Calculated properties

When NH2 adsorbed on bare TaC(100) (coverage 0.78 per nm², intact) is calculated with vdW-DF2 (remark: the same calculation in r2SCAN+rVV10 missed its lab check), the E_ads (negative for stable adsorption) is -3.01 eV.
We ran PBEsol ΔSCF on r2SCAN+rVV10 geometries on a C atom (bonded to H, O and 2 C; one of 4 alike) of intact adsorbed Ti(OiPr)4 on bare C54-TiSi2(001) (coverage 0.64 per nm²) (remark: its lab check passed, but had no case like this; the thin slab distorts; the surface is metastable, as it has a lower form) and found that its C 1s BE (vs. EF, one-point calibration to experiment) is 286.41 eV.
We ran PBEsol on HSE06 geometries on F on the O site neighboring H at an interstitial site (F_O–H_i) in zircon-type ZrSiO4 (charge +1, spin 1/2, about C1 symmetry, nucleus: Zr with 7 O at 2.12 to 2.49 Å and 1 F at 2.35 Å, with the most spin) (remark: this charge is never the stable one) and found that its spin density integrated over the atom's Voronoi cell is 0.519 electrons.
We ran rev-vdW-DF2 on the band of the N-H stretch of hydrogen-bonded NH2 bonded to Ga (one mode per cell) at the reacting site after the step N-H* + HfCl4 → N-HfCl3* + HCl on GaN(10-10), with one NH2 on each top Ga and one H on each top N (1.0 nm² cell) (remark: the product may have lower forms) and found that its harmonic normal-mode frequency is 3158 1/cm.
We ran r2SCAN on aluminum- and niobium-codoped HfO2, space group Pbcn (No. 60), cation-site fractions 6.25% Al and 6.25% Nb (0% biaxial strain relative to the polar phase's (001) plane, lowest-energy orientation for this phase, one Hf28Al2Nb2O64 SQS cell) (remark: not checked against measurements) and found that its energy relative to the polar orthorhombic Pca2_1 film is 21.8 meV per formula unit.
We ran ωB97M-V//ωB97X-D3(BJ) on gas-phase protolytic ligand exchange between AlH(CH3)2 and CH3C(O)OH forming Al(CH3C(O)O)(CH3)2 and H2 and found that its enthalpy change from reactants to products at 298 K is -208.2 kJ mol⁻¹, its reaction free energy ΔG at 100 °C and 1 bar is -182.9 kJ mol⁻¹, its reaction free energy ΔG at 200 °C and 1 bar is -176.5 kJ mol⁻¹, its reaction free energy ΔG at 300 °C and 1 bar is -170.3 kJ mol⁻¹ and its reaction free energy ΔG at 400 °C and 1 bar is -164.4 kJ mol⁻¹.
When an O atom (bonded to 2 Ga and 1 Zn; 3.63 Å from the defect) at an O vacancy holding two H (charge 0; as two H on metals; the missing O was bonded to 2 In, 1 Ga and 1 Zn; nearest metals In at 2.0 Å, Ga at 2.3 Å, Zn at 2.6 Å, In at 2.6 Å and Zn at 3.5 Å) in low-density a-InGaZnO4 model with ρ = 4.75 g·cm⁻³ is calculated with LAK on r2SCAN geometries (remark: such values missed their lab check; a learned potential made the glass; includes a lasting rearrangement of the glass), the ¹⁷O C_Q is 4.91 MHz.
We ran CCSD(T)//ωB97X-D3(BJ) on the process e⁻ + SeH(NiPr2) → SeH⁻ + NiPr2 (DEA, gas phase) (remark: not checked against measurements) and found that its reaction threshold energy from thermochemistry at 0 K is -0.18 eV.